[r2SCAN ΔSCF on r2SCAN+rVV10 geometries] (101) surface of α-cristobalite SiO2 with a single-silanol density of 4.9 nm⁻², C atom (bonded to 2 H, C and Al; C-C 1.54 Å, C-Al 2.00 Å; one of 2 alike) of intact adsorbed Al(iBu)3, surface coverage 0.61 nm⁻² (remark: its lab check passed, but had no case like this): core-level C 1s binding energy (from the vacuum level of the adsorbate-free surface, calibrated to one measured line) = 288.32 eV